Calculated properties

Compound, System, Functional, Remark, Result
gas-phase reaction AsMe2(OiPr) → AsMe2 + OiPr, -, a collision-limit estimate on ωB97M(2)//PBE0-D3(BJ), not checked against measurements, upper bound on log10(k∞/s⁻¹) at 200 °C -15.4; upper bound on log10(k∞/s⁻¹) at 300 °C -9.4; upper bound on log10(k∞/s⁻¹) at 400 °C -5.1
Ru(cod)(CO) adsorbed on Ru(0001), "cod: 1,5-cyclooctadiene", optB88-vdW//rev-vdW-DF2, the same calculation in rev-vdW-DF2 missed its lab check, "formation energy taking Ru(s), CH4(g), H2O(g) and H2(g) as the reference states 7.74 eV"
a-InGaZnO4, "O atom (bonded to 2 In, 1 Ga and 1 Zn; 2.73 Å from the defect) at an O vacancy holding one H (charge -1; as H on metal; the missing O was bonded to 1 In and 2 Zn; nearest metals Zn at 1.9 Å, In at 2.2 Å, Zn at 2.4 Å, Ga at 3.0 Å and Zn at 3.5 Å)", HSE06 on r²SCAN geometries, "such values missed their lab check; a learned potential made the glass; metals trap two of the electrons, and in HSE06 such forms are almost never as stable as charge +1", ¹⁷O NMR quadrupolar coupling parameter C_Q 2.45 MHz
antifluorite Rh2P, -, GGA-PBEsol, not checked against measurements, "resistivity–mean free path product, constant-λ approximation 9.52 ×10⁻¹⁶ Ω m²"
4H-SiC(0001) surface with one OH group bonded to each topmost Si, "reaction O-H* + Hf(NMe2)4 → O-Hf(NMe2)3* + HNMe2 (with further changes of bonds; Hf(NMe2)4 = tetrakis(dimethylamido)hafnium), surface cell area 0.98 nm², p = 10 Pa", transition-state theory on ωB97M-V//r²SCAN+rVV10, r2SCAN+rVV10 missed its lab check on sticking probabilities; no saddle was found; on the hexagonally stacked one of this polytype's two terraces, decadic logarithm of the reaction probability per incident molecule at 250 °C 0.0
gas-phase dissociation Sb(OEt)2 → Sb(OEt) + OEt, -, B2GP-PLYP-D3(BJ)//ωB97X-D3(BJ), not checked against measurements; a structure keeps a stray imaginary mode, D_0 2.86 eV
gaseous AlCl2(SMe), name: dichloro(methanethiolato)aluminium, binary-encounter-Bethe (BEB) theory on Hartree-Fock orbitals with an ωB97M-V threshold, not checked against measurements, total ionization cross section at an incident electron energy of 10 eV 0.0441 Å²; total ionization cross section at an incident electron energy of 12 eV 0.466 Å²; total ionization cross section at an incident electron energy of 15 eV 2.07 Å²; total ionization cross section at an incident electron energy of 20 eV 5.76 Å²; total ionization cross section at an incident electron energy of 30 eV 10.6 Å²; total ionization cross section at an incident electron energy of 50 eV 14.3 Å²
otherwise H-covered Si(110), "band of the rock of SiH3 bonded to Si (mixed with the motion of the slab's own bonds; 2 modes per cell) at the reacting site after the step SiH4(g) → SiH3* + H* (at two bonded surface atoms (bare Si and bare Si)), 1.3 nm² cell", rev-vdW-DF2, not checked against measurements; the product may have lower forms, absolute IR intensity A per cell (E-field perpendicular to the surface) 1.1 km/mol